Q: What does r2SCAN meta-GGA give for Pd<sub>3</sub>Ca<sub>7</sub> (P6<sub>3</sub>mc, hexagonal)?
A: The (ρλ)_max (worst transport axis) is 39.2 ×10⁻¹⁶ Ω m².

Task: estimate the r2SCAN meta-GGA result for NbV5Mn6 (Cmmm).
Answer: (ρλ)_max (worst transport axis) 12.1 ×10⁻¹⁶ Ω m² and spin polarization of the current 25 %

Task: estimate the r2SCAN meta-GGA result for Sc7Mg2Co2 (Imm2).
Answer: (ρλ)_max (worst transport axis) 49.8 ×10⁻¹⁶ Ω m² and spin polarization of the current 27 %

Task: estimate the r2SCAN meta-GGA result for Ga<sub>2</sub>Cu<sub>3</sub>Ti<sub>4</sub> (C2/m, monoclinic).
Answer: (ρλ)_max (worst transport axis) 48.8 ×10⁻¹⁶ Ω m²

Task: estimate the r2SCAN meta-GGA result for Ca2Y2Pd3 (R-3m).
Answer: (ρλ)_max (worst transport axis) 20.9 ×10⁻¹⁶ Ω m²

Q: What does r2SCAN meta-GGA give for Al<sub>5</sub>Co<sub>2</sub>Zr (I4/mmm, tetragonal)?
A: The (ρλ)_max (worst transport axis) is 34.9 ×10⁻¹⁶ Ω m² and the spin polarization of the current is 5 %.

Q: What does r2SCAN meta-GGA give for Ir2ZnIn (P4/mmm)?
A: The (ρλ)_max (worst transport axis) is 15.4 ×10⁻¹⁶ Ω m².

Task: estimate the r2SCAN meta-GGA result for Al<sub>3</sub>Zn<sub>4</sub>MgLa<sub>2</sub> (P-4m2, tetragonal).
Answer: (ρλ)_max (worst transport axis) 25.0 ×10⁻¹⁶ Ω m²

Task: estimate the r2SCAN meta-GGA result for V2Ni9Sb (P4/mmm).
Answer: (ρλ)_max (worst transport axis) 41.3 ×10⁻¹⁶ Ω m²

Task: estimate the r2SCAN meta-GGA result for NbB (niobium monoboride) (Pnma, orthorhombic).
Answer: (ρλ)_max (worst transport axis) 22.7 ×10⁻¹⁶ Ω m²

Task: estimate the r2SCAN meta-GGA result for La6Co3Ga (P21/m).
Answer: (ρλ)_max (worst transport axis) 53.0 ×10⁻¹⁶ Ω m²

Task: estimate the r2SCAN+rVV10 result for RhGeTe<sub>4</sub> (C2/m, monoclinic).
Answer: (ρλ)_max (worst transport axis) 27.4 ×10⁻¹⁶ Ω m²

Q: What does r2SCAN meta-GGA give for Al<sub>5</sub>Sr<sub>4</sub>Si<sub>6</sub> (Cmc2<sub>1</sub>, orthorhombic)?
A: The (ρλ)_max (worst transport axis) is 74.4 ×10⁻¹⁶ Ω m².

Task: estimate the r2SCAN meta-GGA result for ZnAuRhZr (I-4m2, tetragonal).
Answer: (ρλ)_max (worst transport axis) 62.5 ×10⁻¹⁶ Ω m²

Q: What does r2SCAN meta-GGA give for Zn<sub>17</sub>Lu<sub>2</sub> (R-3m, rhombohedral)?
A: The (ρλ)_max (worst transport axis) is 20.1 ×10⁻¹⁶ Ω m².

Task: estimate the r2SCAN meta-GGA result for InZn<sub>2</sub>Mg<sub>2</sub> (P4/mbm, tetragonal).
Answer: (ρλ)_max (worst transport axis) 13.5 ×10⁻¹⁶ Ω m²

Task: estimate the r2SCAN+U result for orthorhombic NiPrO<sub>3</sub>.
Answer: (ρλ)_max (worst transport axis) 38.5 ×10⁻¹⁶ Ω m² and spin polarization of the current 100 %

Task: estimate the r2SCAN meta-GGA result for InCa<sub>2</sub>N (Cmcm, orthorhombic).
Answer: (ρλ)_max (worst transport axis) 488 ×10⁻¹⁶ Ω m²

Task: estimate the r2SCAN meta-GGA result for ScZrZn17 (R3m).
Answer: (ρλ)_max (worst transport axis) 22.3 ×10⁻¹⁶ Ω m²

Q: What does r2SCAN meta-GGA give for Mg2CoIn8 (P4/mmm)?
A: The (ρλ)_max (worst transport axis) is 26.0 ×10⁻¹⁶ Ω m².

Q: What does r2SCAN meta-GGA give for VNb<sub>4</sub>Ta<sub>5</sub> (P4/mmm, tetragonal)?
A: The (ρλ)_max (worst transport axis) is 14.9 ×10⁻¹⁶ Ω m².

Q: What does r2SCAN meta-GGA give for Pd3GaSn2 (Cmcm)?
A: The (ρλ)_max (worst transport axis) is 13.7 ×10⁻¹⁶ Ω m².

Task: estimate the r2SCAN meta-GGA result for LaYCu10 (Pmmm).
Answer: (ρλ)_max (worst transport axis) 16.2 ×10⁻¹⁶ Ω m²

Q: What does r2SCAN meta-GGA give for SnZrMg<sub>6</sub> (Amm2, orthorhombic)?
A: The (ρλ)_max (worst transport axis) is 23.3 ×10⁻¹⁶ Ω m².

Task: estimate the r2SCAN meta-GGA result for Sc2Ni3Ge (P63/mmc).
Answer: (ρλ)_max (worst transport axis) 26.6 ×10⁻¹⁶ Ω m²

Q: What does r2SCAN meta-GGA give for Cu<sub>2</sub>RuMgY<sub>4</sub> (R-3m, rhombohedral)?
A: The (ρλ)_max (worst transport axis) is 15.0 ×10⁻¹⁶ Ω m².

Q: What does r2SCAN meta-GGA give for Al<sub>4</sub>CuCo<sub>3</sub> (P4/mmm, tetragonal)?
A: The (ρλ)_max (worst transport axis) is 19.3 ×10⁻¹⁶ Ω m².

Q: What does r2SCAN+rVV10 give for Ba<sub>12</sub>P<sub>6</sub>N (R-3, rhombohedral)?
A: The (ρλ)_max (worst transport axis) is 110 ×10⁻¹⁶ Ω m² and the spin polarization of the current is 68 %.

Task: estimate the r2SCAN meta-GGA result for Al<sub>2</sub>PtRhTi<sub>2</sub> (P-6m2, hexagonal).
Answer: (ρλ)_max (worst transport axis) 17.1 ×10⁻¹⁶ Ω m² and spin polarization of the current -6 %

Task: estimate the r2SCAN+rVV10 result for Ag<sub>3</sub>CsCl<sub>6</sub> (P1, triclinic).
Answer: (ρλ)_max (worst transport axis) 727 ×10⁻¹⁶ Ω m²

Q: What does r2SCAN meta-GGA give for PtAu2Sn2Ge2 (C2/m)?
A: The (ρλ)_max (worst transport axis) is 20.2 ×10⁻¹⁶ Ω m².

Q: What does r2SCAN meta-GGA give for In2Rh3O8 (C2/m)?
A: The (ρλ)_max (worst transport axis) is 122 ×10⁻¹⁶ Ω m² and the spin polarization of the current is -100 %.